{"compound": "reaction Si(CH3)(N(C(CH3)(NCH(CH3)2))(CH(CH3)2))* → iPr-amd* + SiCH3* on Cu(111)", "system": "iPr-amd: N,N'-diisopropylacetamidinate", "method": "rev-vdW-DF2", "remark": "this method missed its lab check", "forward activation barrier from the adsorbed reactant [eV]": 0.51}
{"compound": "elementary step hfac* + H2O* → H(hfac)* + OH* over Ru(0001)", "system": "Hhfac: hexafluoroacetylacetone (enol), hfac: hexafluoroacetylacetonate", "method": "harmonic transition-state theory on r2SCAN+rVV10//rev-vdW-DF2", "remark": "the same calculation in rev-vdW-DF2 missed its lab check on barriers; a lower minimum lies just before the saddle", "log10 k_fwd (s⁻¹ per site, unit coverages) at 200 °C": 10.7, "log10 k_fwd (s⁻¹ per site, unit coverages) at 300 °C": 10.8, "log10 k_fwd (s⁻¹ per site, unit coverages) at 400 °C": 10.9}